Computed values

Within rev-vdW-DF2//r²SCAN+rVV10, the reaction O-H* + SiH3(NiPr2) → O-SiH3* + HNiPr2 (first ligand exchange) on hydroxylated MgO(111), with 13.1 bridging OH per nm² (0.91 nm² cell) (remark: not checked against measurements) is found to have a reactant adsorption energy (negative if bound) of -0.48 eV, an energy of the separated products relative to the separated reactants of -1.12 eV, an E(adsorbed products before desorption) − E(separated reactants) of -1.54 eV and an energy of desorption of the volatile reaction product of 0.42 eV. Within HSE06-D3(BJ)//r²SCAN+rVV10, the etch step (*Si)3SiCl + NH3(g) → (*Si)3Si(NH2) + HCl(g) (NH3 replacing Cl) on Si(111) with a monolayer of Cl (one on each outermost Si atom) (1.15 nm² cell) (remark: not checked against measurements) is found to have a reactant adsorption energy (negative if bound) of -0.12 eV, an energy of the separated products relative to the separated reactants of 0.43 eV, a ΔE_rxn from isolated reactants to adsorbed products (before desorption) of 0.16 eV and an E_des of the gaseous product of 0.27 eV. The reaction Ti(NMe2)4 → Ti(NMe2)3* + NMe2* (dissociative adsorption) on bare Nb(110) surface (1.23 nm² cell) was studied in rev-vdW-DF2//r²SCAN+rVV10 (remark: not checked against measurements; its electronic state is in doubt), where its adsorption energy before reaction (negative if bound) equals -2.56 eV and its reaction energy relative to the separated reactants equals -2.15 eV. Within RPBE//r²SCAN+rVV10, the reaction N2H4(g) → N2H3* + H* (dissociative adsorption; N2H3 goes to the Al atom and H to the N atom) at two top atoms that face each other across a trough (bare Al and bare N) on clean (10-10) surface of AlN (1.23 nm² cell) (remark: not checked against measurements) is found to have a reactant adsorption energy (negative if bound) of -1.81 eV and a reaction energy relative to the separated reactants of -2.44 eV. The etch step (*O)3Si(NH2) + HF(g) → (*O)2SiF(NH2) + *OH (HF breaking the Si-O back bond, with a neighbouring group of the surface as the proton's relay) on (101) α-cristobalite SiO₂ bearing 4.9 NH₂ groups per nm² (1.63 nm² cell) was studied in HSE06-D3(BJ)//r²SCAN+rVV10 with a ωB97M-V cluster correction (remark: not checked against measurements; the surface is metastable, as it has a lower form), where its reactant adsorption energy (negative if bound) equals -0.70 eV and its reaction energy from separated reactants to product equals -0.23 eV. Within RPBE//r²SCAN+rVV10, the reaction PH2C(CH3)3(g) → PHC(CH3)3* + H* (dissociative adsorption) at two atoms of one trimer (bare As and bare As) on bare GaAs(111)B surface in its (2×2) phase (1.66 nm² cell) (remark: not checked against measurements) is found to have an adsorption energy before reaction (negative if bound) of 0.28 eV and a reaction energy relative to the separated reactants of 0.99 eV. The etch step (*N)2(*NH)Si(SH) + HF(g) → (*N)2(*NH)SiF + H2S(g) (HF replacing SH) on β-Si₃N₄(0001) slab capped with 6.0 NH₂/nm² and 6.0 NH/nm² (1.50 nm² cell) was studied in rev-vdW-DF2//r²SCAN+rVV10 (remark: not checked against measurements), where its reactant adsorption energy (negative if bound) equals -0.69 eV. Within r²SCAN+rVV10, the etch step (*Ge)2(*SiH)Ge• + Cl2(g) → (*Ge)2(*SiH)GeCl + Cl(g) (the dangling bond taking Cl from Cl2) on H-terminated Si₀.₅Ge₀.₅(100)-(2×1) with one H per dimer atom (1.22 nm² cell) (remark: not checked against measurements; one random arrangement of the alloy; without the halogen atom's spin-orbit coupling) is found to have a reactant adsorption energy (negative if bound) of -0.30 eV. Within RPBE//r²SCAN+rVV10, the ligand transfer F* + AlCl(CH3)2 → CH3* + AlFCl(CH3), which hands CH3 to a top Mg atom (originally bonded to 5 F; already with 1 CH3 in place of as many F) on MgF₂(110) (1.58 nm² cell) (remark: not checked against measurements) is found to have an adsorption energy before reaction (negative if bound) of -0.85 eV. Within r²SCAN+rVV10, the reaction O-H* + InCp → O-In* + CpH (first ligand exchange) on hydroxylated α-Al₂O₃(0001), with 15.3 bridging OH per nm² (1.37 nm² cell) (remark: not checked against measurements) is found to have a reactant adsorption energy (negative if bound) of -0.55 eV, an energy of the separated products relative to the separated reactants of 0.42 eV, an energy of reaction ΔEr at the most favourable site studied (reactants and products both separated) of -0.01 eV, an E(adsorbed products before desorption) − E(separated reactants) of 0.06 eV and an energy of desorption of the volatile reaction product of 0.35 eV. Within HSE06-D3(BJ)//r²SCAN+rVV10, the ligand transfer F* + Zn(CH3)2 → CH3* + ZnF(CH3), which hands CH3 to a top Al atom (originally bonded to 5 F) on five-coordinate site of α-AlF₃(01-12) (1.92 nm² cell) (remark: not checked against measurements) is found to have an adsorption energy before reaction (negative if bound) of -1.06 eV, a net reaction energy including product desorption, relative to the separated reactants of 1.69 eV, an energy of reaction from the isolated reactants to the adsorbed products, without desorption of -0.25 eV and an energy to desorb the gaseous product of 1.94 eV. Within rev-vdW-DF2//r²SCAN+rVV10, the reaction SiH3Cl(g) → SiH2Cl* + H* (dissociative adsorption; SiH2Cl goes to the Ge rest atom and H to the Ge adatom) at an adatom and the nearest rest atom (bare Ge and bare Ge) on clean Ge(111)-2×2 with adatoms (1.66 nm² cell) (remark: not checked against measurements) is found to have an adsorption energy before reaction (negative if bound) of -0.31 eV, a reaction energy relative to the separated reactants of 0.00 eV and a reaction energy ΔE, separated reactants → product, at the most favorable site found of -0.54 eV.